{"formula": "rhombohedral LaYO3", "sg": "No. 167", "xc": "MACE-MPA-0 (machine-learned potential)", "mean atomic volume [Å³/atom]": 15.8}